Computed values

When orthorhombic MgTi₂O₅ (magnesium titanium oxide) (Cmcm, #63) is calculated with r2SCAN, the Eg (r2SCAN, no SOC) is 3.20 eV. Experimentally, MgTi2O5 (Cmcm) has a band gap of 3.4 eV (pseudobrookite).